Simulation summary

process TaCl4(OAc)(g) + e⁻ → TaCl4(g) + OAc⁺(g, rearranged) + 2e⁻
functional: B2GP-PLYP-D3(BJ)//ωB97X-D3(BJ)
remark: not checked against measurements
0 K thermochemical limit for the reaction: 12.07 eV

gas-phase dissociative electron attachment e⁻ + Ta(NtBu)(OH)2 → Ta(NtBu)(OH)⁻ + OH
functional: r2SCAN-D4//ωB97X-D3(BJ)
remark: not checked against measurements
0 K thermochemical limit for the reaction: 4.73 eV

dissociative electron ionisation of isolated AlCl(SH) (products: AlCl, SH⁺, 2 e⁻)
functional: r2SCAN-D4//ωB97X-D3(BJ)
remark: not checked against measurements
0 K thermochemical limit for the reaction: 12.67 eV

ion-pair production in the gas phase (e + CF3CH2I → CH2ICF2⁺ + F⁻ + e), parent molecule: 1,1,1-trifluoro-2-iodoethane
functional: r2SCAN-D4//ωB97X-D3(BJ)
remark: not checked against measurements
0 K thermochemical limit for the reaction: 9.51 eV

gas-phase dissociative electron attachment e⁻ + Mo(C4H6)(CO)3 → Mo(CO)3⁻ + 1,3-C4H6, ligand: butadiene
functional: B2GP-PLYP-D3(BJ)//ωB97X-D3(BJ)
remark: not checked against measurements
0 K thermochemical limit for the reaction: 1.12 eV

dissociative electron capture by gaseous NbBr5 to give NbBr4⁻ and atomic bromine
functional: ωB97M-V//ωB97X-D3(BJ)
remark: not checked against measurements; far from the other functionals
0 K thermochemical limit for the reaction: -1.04 eV

gas-phase dissociative ionization e⁻ + NsBu2 → CH3CH2CHNCH(CH3)CH2CH3 + CH3⁺ + 2 e⁻, parent molecule: di-sec-butylaminyl radical
functional: B2GP-PLYP-D3(BJ)//ωB97X-D3(BJ)
remark: not checked against measurements
0 K thermochemical limit for the reaction: 10.49 eV

gas-phase dissociative ionization e⁻ + Ga(O)Me → GaMe + O⁺ + 2 e⁻
functional: B2GP-PLYP-D3(BJ)//ωB97X-D3(BJ)
remark: not checked against measurements
0 K thermochemical limit for the reaction: 18.13 eV

the gas-phase dissociative ionization e⁻ + MgCl → Mg⁺ + Cl + 2 e⁻
functional: ωB97M-V//ωB97X-D3(BJ)
remark: not checked against measurements
0 K thermochemical limit for the reaction: 10.75 eV

reaction SiHClBr2(g) + e⁻ → SiClBr2(g) + H⁻(g)
functional: CCSD(T)//ωB97X-D3(BJ)
remark: not checked against measurements
0 K thermochemical limit for the reaction: 3.10 eV

gas-phase dissociative electron attachment e⁻ + MeNHNH2 → NH2NHCH2 + H⁻, parent molecule: methylhydrazine
functional: B2GP-PLYP-D3(BJ)//ωB97X-D3(BJ)
remark: not checked against measurements
0 K thermochemical limit for the reaction: 3.32 eV

gas-phase dissociative ionization e⁻ + Mo(NtBu)Me2 → MoMe2 + NtBu⁺ (rearranged) + 2 e⁻
functional: r2SCAN-D4//ωB97X-D3(BJ)
remark: not checked against measurements
0 K thermochemical limit for the reaction: 10.24 eV

gas-phase ion-pair formation e⁻ + CHF2CF2CH2F → CH2FCF2⁻ (as loosely held pieces) + CHF2⁺ + e⁻, parent molecule: 1,1,2,2,3-pentafluoropropane
functional: B2GP-PLYP-D3(BJ)//ωB97X-D3(BJ)
remark: not checked against measurements
0 K thermochemical limit for the reaction: 10.33 eV

ion-pair production in the gas phase (e + SF4Br → SF3Br⁺ + F⁻ + e)
functional: CCSD(T)//ωB97X-D3(BJ)
remark: not checked against measurements; a species has a lower, rearranged form; the neutral has a lower form
0 K thermochemical limit for the reaction: 7.73 eV

gas-phase dissociative electron attachment e⁻ + Co(EtCp)2 → Co(EtCp) + EtCp⁻
functional: ωB97M-V//ωB97X-D3(BJ)
remark: not checked against measurements
0 K thermochemical limit for the reaction: 1.98 eV

electron-induced loss of a singly charged fluorine cation from gas-phase OsOF3 leaving neutral OsOF2 and 2 free electrons
functional: CCSD(T)//ωB97X-D3(BJ)
remark: not checked against measurements; some of this molecule's thresholds have a large triples correction
0 K thermochemical limit for the reaction: 20.83 eV